Simulation summary

When B3AlSb3As (Pmm2, no. 25) is calculated with DFT (r2SCAN), the density is 5.326 g/cm^3, the ⟨dNN⟩ is 2.285 Å, the a-axis lattice constant is 3.770 Å, the lattice parameter b is 3.785 Å, the lattice parameter c is 10.91 Å and the average distance from the Sb site to its first coordination shell is 2.293 Å. When CrPtF6 (P-1, no. 2) (ferromagnetic configuration) is calculated with hybrid DFT (HSE06), the maximum local spin moment is 2.481 μ_B. We ran DFT (r2SCAN) on Ga5Al3Sb5As3 (Pm, no. 6) (remark: doubtful: the gap is so narrow that the bands may be crossed or inverted) and found that its calculated smallest valence-to-conduction band gap at the same k-point is 0.247 eV. We ran DFT (r2SCAN) on Ti3VO8 (Immm, no. 71) and found that its density is 4.356 g/cm^3, its ⟨dNN⟩ is 1.932 Å, its a-axis lattice constant is 5.908 Å, its lattice parameter b is 6.436 Å, its lattice parameter c is 6.468 Å and its average of the 6 shortest interatomic distances from the V site is 1.938 Å. When Ti4CoCu3 (I4mm) is calculated with EAM (force field), the modulus of rigidity (Hill average) is 31.72 GPa, the isotropic Young's modulus in the Voigt–Reuss–Hill (VRH) scheme is 86.97 GPa, the C11 is 196.5 GPa, the C12 is 31.15 GPa, the C13 is 105.3 GPa and the C33 is 137.6 GPa. When FeCuSi (P63/mmc, no. 194) is calculated with DFT-PBEsol (remark: not the ground state), the transverse elastic wave velocity in the polycrystal is 2.933 km s⁻¹ and the Debye temperature from elastic wave velocities is 440.8 K. When CrSb2O6 (P42/mnm, no. 136) is calculated with DFT (r2SCAN), the average volume per atom is 11.6 Å^3/atom. When TiNb3S4Se4 (P3m1, no. 156) (at 4.5 gigapascals) is calculated with r²SCAN+D3(BJ)-ATM, the DOS within ~0.4 eV of EF is 0.364 states/eV per atom, the spin polarization near EF is -31.54 % and the maximum local spin moment is 0.514 μ_B.